N-phase sodium niobate, uniaxially strained by +1.5% along [0001]
functional: DFT-PBE
remark: doubtful
direction-averaged hole mass mh (harmonic mean): 2.787 m0

CsTlCl3 (space group Fm-3m), +2% uniaxial strain along [110]
functional: rSCAN
remark: doubtful
direction-averaged hole mass mh (harmonic mean): 0.608 m0

CaSrH₄ (space group Pmn2₁, No. 31)
functional: DFT-r2SCAN
remark: doubtful
direction-averaged hole mass mh (harmonic mean): 2.387 m0

Si₂As₂O (space group Cmc2₁, No. 36)
functional: DFT-PBE
direction-averaged hole mass mh (harmonic mean): 0.780 m0
isotropic shear modulus μ (Hill approximation): 28.83 GPa
Hill Young's modulus EH: 66.62 GPa
Poisson's ratio (Hill): 0.155
longitudinal sound velocity vl (polycrystalline): 4.487 km s⁻¹

CdSnSe₂, freestanding sheet
functional: DFT-r2SCAN
direction-averaged hole mass mh (harmonic mean): 0.665 m0

tin nitride (space group P31c, No. 159)
functional: DFT-r2SCAN
remark: doubtful
direction-averaged hole mass mh (harmonic mean): 1.491 m0

ZnCd2WN4 (space group Pc)
functional: GLLB-SC
direction-averaged hole mass mh (harmonic mean): 1.388 m0

WInAl₅O₁₂ (space group P1, No. 1), +1% (001) biaxial strain, out-of-plane dimension fixed
functional: DFT-PBEsol
direction-averaged hole mass mh (harmonic mean): 3.140 m0

Ti₂AlKO₆ (space group Amm2, No. 38), fixed KAlZr₂O₆ cell
functional: DFT-PBEsol
remark: doubtful
direction-averaged hole mass mh (harmonic mean): 1.923 m0

TaVO5 (space group P21/m)
functional: DFT-PBE
direction-averaged hole mass mh (harmonic mean): 2.363 m0

SnSi₄C₅ (space group Imm2, No. 44)
functional: GFN1-xTB (tight binding)
remark: doubtful
direction-averaged hole mass mh (harmonic mean): 0.832 m0

AlInO₃ (space group Cm, No. 8), -2.25% axial strain along [001] at fixed cross-section
functional: DFT-PBE
remark: doubtful
direction-averaged hole mass mh (harmonic mean): 3.520 m0

Al₄PAs₂Sb (space group Pmm2, No. 25), +3% (001) biaxial strain, out-of-plane dimension fixed
functional: DFT-PBEsol
remark: doubtful
direction-averaged hole mass mh (harmonic mean): 0.379 m0

ZrAl₂SrO₆ (space group R32, No. 155), external pressure of 4 GPa
functional: DFT-PBEsol
remark: doubtful
direction-averaged hole mass mh (harmonic mean): 1.084 m0

tetragonal lead titanate, external pressure of 16 GPa
functional: GLLB-SC
direction-averaged hole mass mh (harmonic mean): 0.496 m0

Ga₄In₄P₅As₃ (space group Cm, No. 8)
functional: PBE+D3
direction-averaged hole mass mh (harmonic mean): 0.072 m0